{"formula": "orthorhombic Y₂FeIrGa₄", "sg": "Amm2, No. 38", "xc": "PET-OMat-S (machine-learned potential)", "remark": "not the ground state", "B0 [GPa]": 92}
{"formula": "cubic MgLaRh₄", "sg": "F-43m, No. 216", "case": "neutral Mg antisite on the La site, 24-atom cell", "xc": "r2SCAN meta-GGA", "density of states N(E) averaged over approximately EF ± 0.4 eV [states/eV per atom]": 0.803}
{"formula": "In4AlSb5", "sg": "I-4m2", "case": "(100) surface, 9.1 Å film", "xc": "HISS", "electron affinity (EA) [eV]": 3.7}
{"formula": "orthorhombic CaIn₂SnBi₂", "sg": "Pmc2₁, No. 26", "case": "(1 1 0) facet, 8.6 Å film", "xc": "optB88-vdW", "WF [eV]": 3.7}
{"formula": "monoclinic PdCoNiAuIn₆", "sg": "Pm, No. 6", "xc": "PET-OMat-S (machine-learned potential)", "GH [GPa]": 33.65, "Hill Young's modulus EH [GPa]": 89.01, "highest zone-center phonon frequency of the computed cell [cm-1]": 190.2, "ν (Hill average)": 0.323, "aggregate compressional wave velocity VP [km s⁻¹]": 3.732, "S-wave velocity of the polycrystalline material [km s⁻¹]": 1.909}
{"formula": "tetragonal MgPd₈", "sg": "I4/mmm, No. 139", "case": "(1 0 0) facet, 8.3 Å film", "xc": "r2SCAN+SOC", "WF [eV]": 4.6}
{"formula": "2H-MoTe₂", "case": "Ge atom occupying a Mo lattice site, 1 in 8", "xc": "HSE06 hybrid DFT", "remark": "doubtful: the moment doesn't fit the electron count, so bands are partly filled on this k-mesh", "computed ε(lowest unoccupied) − ε(highest occupied) [eV]": 0.000, "M_tot per cell [μB]": 1, "highest spin moment of any atom [μB]": 0.408}
{"formula": "TaV2Fe3", "sg": "P4/mmm", "case": "(110) surface, 9.9 Å film", "xc": "r2SCAN meta-GGA", "density of states N(E) averaged over approximately EF ± 0.2 eV [states/eV per atom]": 0.689}
{"formula": "tetragonal Co₄Pt₅Zn", "sg": "P4/mmm, No. 123", "case": "(1 1 0) facet, 7.6 Å film", "xc": "r2SCAN+rVV10", "total magnetic moment per atom [μB per atom]": 1.0}
{"formula": "tetragonal YRuZn₂", "sg": "I4/mmm, No. 139", "case": "(1 0 0) facet, 4.0 Å film", "xc": "HSE06 hybrid DFT", "remark": "doubtful", "density of states N(E) averaged over approximately EF ± 0.2 eV [states/eV per atom]": 0.625}
{"formula": "trigonal Hf₂ZrNbS₈", "sg": "P-3m1, No. 164", "case": "P atom occupying a S lattice site (site 1 of 4), 1 in 24", "xc": "mBEEF", "remark": "doubtful: it includes the strain energy of another functional's geometry", "substitution energy E_sub [eV]": 3.0}
{"formula": "orthorhombic TlTaSe₃", "sg": "Pnma, No. 62", "case": "(0 0 1) facet, 14.7 Å film", "xc": "r2SCAN+D3(BJ)-ATM", "electron affinity (EA) [eV]": 4.8}
{"formula": "rhombohedral CaY₂ZrO₆", "sg": "R3, No. 146", "case": "Cd atom occupying an Y lattice site (site 2 of 2), 1 in 8", "xc": "DFT-LDA", "substitution energy E_sub [eV]": 8.4}
{"formula": "cristobalite-type GeO₂", "sg": "P4₁2₁2, No. 92", "case": "(1 0 1) facet, 4.1 Å film", "xc": "MACE-MPA-0 (machine-learned potential)", "surface energy per unit area [J/m^2]": 0.3}
{"formula": "rhombohedral RaSrBr₄", "sg": "R-3m, No. 166", "case": "neutral vacancy on the Br sublattice (10-fold site), 24-atom cell", "xc": "ωB97X", "computed widest band gap in the vicinity of the Fermi level [eV]": 5.164, "computed ε(lowest unoccupied) − ε(highest occupied) [eV]": 2.873, "M_tot per cell [μB]": 1, "highest spin moment of any atom [μB]": 0.031}
{"formula": "tetragonal Ag₃Sn", "sg": "I4/mmm, No. 139", "case": "neutral vacancy on the Ag sublattice (site 2 of 2), 32-atom cell, Ag-rich", "xc": "MACE-MPA-0 (machine-learned potential)", "formation energy [eV]": 0.4}
{"formula": "monoclinic ordered Hg₀.₂Zn₀.₈Se₀.₂Te₀.₈", "sg": "Cm, No. 8", "xc": "PET-OMat-S (machine-learned potential)", "V/N [Å³ per atom]": 30}
{"formula": "Zn3S2Se", "sg": "Cmc21", "case": "(110) surface, 11.3 Å film", "xc": "HSE06 hybrid DFT", "IP [eV]": 6.7}
{"formula": "rhombohedral KLi₂AsBr₆", "sg": "R-3, No. 148", "case": "(11-20) facet, 13.4 Å film", "xc": "HSE03", "computed direct gap Eg,dir [eV]": 3.418}
{"formula": "tetragonal Nb₅WMn₄", "sg": "P4/mmm, No. 123", "case": "(1 1 0) facet, 8.7 Å film", "xc": "r2SCAN meta-GGA", "remark": "doubtful: the cells may be in different spin or electronic states, so their differences needn't come from the stated change", "surface energy per unit area [J/m^2]": 2.3}
{"formula": "orthorhombic ordered In₀.₆Al₀.₄P₀.₈As₀.₂", "sg": "Imm2, No. 44", "xc": "PET-MAD-S 1.6 (machine-learned potential)", "wavenumber of the lowest-lying optical phonon at the Brillouin zone centre (negative if imaginary) [cm-1]": 55.39}
{"formula": "tetragonal ordered Ba₀.₅Ca₀.₅Te₂", "sg": "P4/nbm, No. 125", "case": "(1 0 0) facet, 10.3 Å film", "xc": "HSE06 hybrid DFT", "mean nearest-neighbour distance [angstrom]": 2.979, "slab thickness d between the centres of the outermost atoms [angstrom]": 9.124, "smallest interatomic separation [angstrom]": 2.765}
{"formula": "PdPt3Au2Zn2", "sg": "I4mm", "xc": "SG4", "computed band gap [eV]": 0.0}
{"formula": "trigonal Cr₂PdTe₆", "sg": "P-31m, No. 162", "case": "nanosheet, 2 layers", "xc": "HSE06 hybrid DFT", "WF [eV]": 5.4}